Computed values

Crystal; System; Theory; Remark; Result
gaseous Ni(PMe3); name: (trimethylphosphine)nickel; r2SCAN-D4//ωB97X-D3(BJ); not checked against measurements; E(neutral) − E(anion) at the optimised anion geometry (weakly bound fragments) 1.21 eV
gaseous 1,3-C4F6; name: hexafluoro-1,3-butadiene; B2GP-PLYP-D3(BJ)//ωB97X-D3(BJ); "not checked against measurements; spin-contaminated"; vertical detachment energy of the anion 1.77 eV
gaseous ZrF; name: zirconium monofluoride; CCSD(T)//ωB97X-D3(BJ); not checked against measurements; vertical detachment energy of the anion 0.88 eV
gaseous CHCl2I; name: dichloroiodomethane; ωB97M-V//ωB97X-D3(BJ); "not checked against measurements; spin-contaminated; not a one-electron transition, so may not be a spectrum's first strong band"; E(neutral) − E(anion) at the optimised anion geometry (weakly bound fragments) 3.36 eV
gaseous AlCl3(PMe3); name: trichloro(trimethylphosphine)aluminium; r2SCAN-D4//ωB97X-D3(BJ); "not checked against measurements; the ion is at best metastable"; E(neutral) − E(anion) at the optimised anion geometry (weakly bound fragments) 2.91 eV
gaseous ZrF4(NHMe2); name: (dimethylamine)tetrafluorozirconium; r2SCAN-D4//ωB97X-D3(BJ); "not checked against measurements; the ion is at best metastable"; vertical detachment energy of the anion 0.97 eV
gaseous P(SH); name: (sulfanyl)phosphorus; ωB97M-V//ωB97X-D3(BJ); not checked against measurements; vertical detachment energy of the anion 1.38 eV
gaseous RuCl(NH2); name: amidochlororuthenium; CCSD(T)//ωB97X-D3(BJ); "not checked against measurements; not a one-electron transition, so may not be a spectrum's first strong band"; vertical detachment energy of the anion 2.03 eV
gaseous SiHF2Cl; name: chlorodifluorosilane; PBE0-D3(BJ)//ωB97X-D3(BJ); "not checked against measurements; the ion is at best metastable"; vertical detachment energy of the anion 2.46 eV
gaseous C6HF5; name: pentafluorobenzene; PBE0-D3(BJ)//ωB97X-D3(BJ); not checked against measurements; vertical detachment energy of the anion 1.46 eV
gaseous Se(OMe)2; name: dimethoxoselenium; ωB97M-V//ωB97X-D3(BJ); "not checked against measurements; spin-contaminated"; vertical detachment energy of the anion 2.77 eV
gaseous MoCp(OH)2; name: (cyclopentadienyl)dihydroxomolybdenum; ωB97M-V//ωB97X-D3(BJ); not checked against measurements; vertical detachment energy of the anion 1.02 eV